Calculated properties

compound & symmetry & case & theory & result \\
\hline
CrSbF$_6$ & #148 & on the lattice of MoSbF6 & PBEsol+U & net magnetic moment 0.38 μB/atom \\
W$_2$Pd$_2$AgAu & #74 & - & DFT (r2SCAN) & density 15.34 g/cm³; mean distance to the nearest neighbour 2.742 Å; lattice constant a 3.925 Å; lattice constant b 3.926 Å; lattice constant c 24.88 Å; mean distance from the Pd site to its 12 nearest neighbours 2.803 Å \\
Ta$_2$W$_3$Mo$_2$ & #166 & +2% biaxial strain in the (0001) plane & DFT (PBEsol) & volume 16.4 Å³/atom \\
CrHfF$_6$ & #139 & at 3 GPa & DFT-LDA & largest spin moment on one atom 3.425 μB \\
U2N2Te & I4/mmm & +5.4% shear strain between [100] and [001] & DFT-LDA & net magnetic moment 0.79 μB/atom \\
V$_3$As$_2$ & #83 & - & BEEF-vdW & density of states within about 0.4 eV of the Fermi level 0.823 states/eV per atom; spin polarisation near the Fermi level 10.06 %; largest spin moment on one atom 1.334 μB \\
CaZnO$_2$ & #59 & - & MS0 & hole mass (harmonic mean over directions) 0.888 m_e \\
In$_7$Te$_{10}$ & #155 & at 1.5 GPa & DFT (r2SCAN) & computed band gap 1.36 eV \\
AuPd$_2$InSn$_4$ & #164 & - & DFT (PBEsol) & bulk modulus 84 GPa \\
TaIr$_3$O$_8$ & #148 & - & TM & computed band gap 0.00 eV \\
ScAgLi$_2$ & #225 & on the lattice of ScAgZn2 & DFT-LDA & density of states within about 0.2 eV of the Fermi level 1.312 states/eV per atom; mean Fermi velocity 2.539 10⁵ m/s \\
Zr2Zn3Al3 & Pmmm & -0.75% biaxial strain in the (100) plane & GAM & density of states within about 0.2 eV of the Fermi level 0.311 states/eV per atom; energy relative to the unstrained cell 1.548 meV/atom; mean in-plane stress, positive in tension -1.730 GPa \\